V5Au in Cmmm by DFT-HSE06 => formation energy -0.06 eV per atom
rhombohedral SmTlSe₂ in R3̄m, No. 166 by DFT-PBEsol => lattice constant a 4.238 Å, lattice constant c 22.21 Å, density 7.395 g/cm³, mean distance to the nearest neighbour 2.992 Å; vs experiment: a = 4.27, c = 23.1 Å (α-NaFeO2 type); SmTlSe2 (monoclinic): density 6.94 g/cm³ (X-ray)
tetragonal K₂ZnO₂ in I4/mmm, No. 139 by DFT-r2SCAN => electron effective mass 0.64 electron masses
tetragonal ZrSnO₄ in I4₁md, No. 109 by DFT-PBEsol => volume 12.5 Å³ per atom